Computed values

## BaAuAs in P-6m2
OFR2 results
density of states within about 0.4 eV of the Fermi level: 0.232 states/eV per atom

## Ta5Nb3Pt4 in I4mm
mBEEF results
density of states within about 0.4 eV of the Fermi level: 0.738 states/eV per atom

## tetragonal V<sub>2</sub>MnOs<sub>2</sub> in I4mm, tetragonal
hybrid DFT (HSE06) results
density of states within about 0.4 eV of the Fermi level: 0.385 states/eV per atom
highest zone-centre vibration of the computed cell: 388.0 cm⁻¹

## tetragonal TaRhAuMn in I-4m2, tetragonal, on the lattice of TaRhNiMn
DFT-PBEsol results
density of states within about 0.4 eV of the Fermi level: 0.638 states/eV per atom
highest zone-centre vibration of the computed cell: 275.2 cm⁻¹
largest spin moment on one atom: 2.463 μB

## Zr4PtNi in P4/mmm
HISS results
density of states within about 0.4 eV of the Fermi level: 0.509 states/eV per atom

## monoclinic Ga<sub>2</sub>Al<sub>4</sub>N<sub>3</sub>As<sub>3</sub> in Cm, monoclinic
DFT (LDA) results
density of states within about 0.4 eV of the Fermi level: 0.086 states/eV per atom

## cubic Nb<sub>3</sub>WO<sub>8</sub> in Pm-3m, cubic
r2SCAN-L results
density of states within about 0.4 eV of the Fermi level: 1.159 states/eV per atom

## MgCdInBi in Pmmm
r2SCAN+D3(BJ)-ATM results
density of states within about 0.4 eV of the Fermi level: 0.363 states/eV per atom